Simulation summary

[DFT (LDA)] Ag₂Ba₂Bi₂SSe₅ (Pm) (remark: doubtful: it includes the strain energy of another functional's geometry): E_mix (ref. BaAgBiSe₃ and BaAgBiS₃, both P21/m) = 2.161 meV atom⁻¹